First-principles data

| formula | system | theory | remark | segregation energy from substitutional solution in bulk ruthenium (negative when the solute is bound) [eV] |
|---|---|---|---|---|
| F at the Σ13 (31-40) symmetric tilt grain boundary about [0001] in hcp Ru | substituting on the most compressed Ru site, one solute atom per 0.83 nm² | r2SCAN meta-GGA | this method missed its lab check | -1.55 |